Formula, Space group, Case, Method, Remark, Result, observed
Mg₃N₄SnSr, Cm, +1.5% biaxial strain in the (001) plane, GW (G₀W₀@HSE06), -, theoretical band gap E_g 2.5 eV, -
Ga₃Nb₂Pd₃, C222, -, r2SCAN+SOC, -, atomic volume 16 Å³/atom, -
CoInMnNi, F4̄3m, -, HSE06, -, minimum optical phonon frequency ω_min at the Γ point (imaginary modes negative) 178.0 cm⁻¹, -
HgSTe₃Zn₃, R3m, on the lattice of HgCd3STe3, HISS, -, theoretical direct band gap 0.667 eV, -
Al5AsSb4, R3m, +3% uniaxial strain along [1-100], r²SCAN, -, strain energy 6.900 meV/atom; stress along the uniaxial loading direction (positive for tension) 2.628 GPa, -
Be₂CdSe₂Te, Cmc2₁, -, DSH, -, theoretical direct band gap 3.078 eV, -
In₂Ni, Fm3̄m, +1% biaxial strain in the (001) plane, HSE06, without LO-TO splitting, highest Γ-point phonon frequency 172 cm⁻¹, -
Sc3AlN4, Pm-3m, -, QSGW, -, theoretical band gap E_g 1.5 eV, -
Hf₂Mo₃Ta, Cmm2, -, GGA-PBEsol, -, "density of electronic states g(E) within roughly 0.2 eV on either side of the Fermi level 1.060 states/eV per atom; Voigt–Reuss–Hill shear modulus 62.50 GPa; Young's modulus E in the Hill approximation 168.2 GPa; Drude ħω_p (rms average over x, y and z) 6.186 eV; mean ρ_0 × λ over crystal directions 6.838 10⁻¹⁶ Ω m²; Hill-averaged Poisson ratio 0.346", -
rutile niobium dioxide, P4₂/mnm, -, HSE06, -, theoretical band gap E_g 0.0 eV, NbO2 (I41/a): band gap = 0.88 eV
PdAuAgCu, P4mm, -, r²SCAN, -, lattice parameter a 2.899 angstrom; unit-cell edge length c 7.265 angstrom; calculated density 12.91 g/cc; mean nearest-neighbour distance 2.659 angstrom, -
Cu₃Mo, Pmmn, -, optPBE-vdW, -, ΔE_f 0.3 eV per atom, -
LaY2Rh3C6, C2, -, rev-vdW-DF2, doubtful: it includes the strain energy of another functional's geometry, "energy of mixing ΔE_mix (reference states: YRhC₂ and LaRhC₂, both in space group Amm2) 18.87 meV/atom", -
ZrMoSe2Te2, P3m1, -, LAK, doubtful: it includes the strain energy of another functional's geometry, ΔE_f -0.6 eV per atom, -
GeLi₂MoN₄, I4̄, "+2% biaxial strain in the (001) plane, other dimensions held", PET-OMAD-S (machine-learned potential), without LO-TO splitting, highest Γ-point phonon frequency 895 cm⁻¹, -
CCr₂Sn, P6₃/mmc, -, GGA-PBEsol, -, elastic constant C13 108.4 GPa; elastic constant C33 293.3 GPa; elastic constant C44 69.86 GPa; largest atomic spin magnetic moment 0.872 μ_B; Hill-averaged Poisson ratio 0.323; v_L (polycrystal) 5.744 km/s, -
Ta3Ag, Pm-3n, -, GGA-PBEsol, -, atomic volume 17 Å³/atom, -
K₂O₅S₂, P2₁/m, "-2.25% biaxial strain in the (001) plane, other dimensions held", PET-MAD-S 1.6+D3(BJ) (machine-learned potential), -, "strain energy 4.429 meV/atom; average in-plane normal stress (+ tensile, − compressive) -1.992 GPa", -
C₆HfTa₂W₃, P4/mmm, -, GGA-PBEsol, -, atomic volume 11 Å³/atom, -
MoSe₃TeZr, P3m1, -1% biaxial strain in the (0001) plane, HSE06, -, theoretical band gap E_g 0.0 eV, -
MgRh₅, R32, at 12 GPa, GGA-PBEsol, -, atomic volume 13 Å³/atom, -
CaHfNa₂Te₄, P2/m, -0.8% biaxial strain in the (001) plane, optB88-vdW, -, atomic volume 30 Å³/atom, -
LaLuCo2Si2, Imma, "+2.4% uniaxial strain along [100], other dimensions held", PET-OMat-S (machine-learned potential), doubtful: it relaxed to a cell whose proportions differ from the given one's by over 8%; without LO-TO splitting, highest Γ-point phonon frequency 351 cm⁻¹, -
Au₂PtTi, P4/mmm, -, PET-OMat-S (machine-learned potential), -, Voigt–Reuss–Hill shear modulus 34.92 GPa; Young's modulus E in the Hill approximation 97.97 GPa; elastic constant C11 218.0 GPa; elastic constant C12 153.6 GPa; elastic constant C13 141.6 GPa; elastic constant C33 206.5 GPa, -
B₂Ga, P6/mmm, -, r²SCAN, without LO-TO splitting, highest Γ-point phonon frequency 897 cm⁻¹, -
C₄Ti₄V, I4/m, -, GGA-PBEsol, -, bulk modulus B 224 GPa, -
rock-salt PbSe, Fm-3m, +2.4% biaxial strain in the (110) plane, GGA-PBEsol, without LO-TO splitting, highest Γ-point phonon frequency 54 cm⁻¹, "unstrained PbSe (NaCl type, Fm-3m): zone-centre TO phonon = 44 cm⁻¹ (77 K)"
Pt₅Ti, Cmmm, -, EAM (force field), -, bulk modulus B 240 GPa, -
HfIr, P4/mmm, -, r²SCAN, without LO-TO splitting, highest Γ-point phonon frequency 137 cm⁻¹, -
vanadium disulfide, R3m, -2.4% uniaxial strain along [1-100], r2SCAN+D3(BJ), -, net magnetization 0.3 μ_B/atom, -
H₂IK, Pmmn, -, r²SCAN, -, electron effective mass m* 0.49 m₀, -
BGa₂P₃, Cmc2₁, "+1.5% uniaxial strain along [010], other dimensions held", PET-OMAD-S (machine-learned potential), -, strain energy 2.316 meV/atom; stress along the uniaxial loading direction (positive for tension) 2.907 GPa, -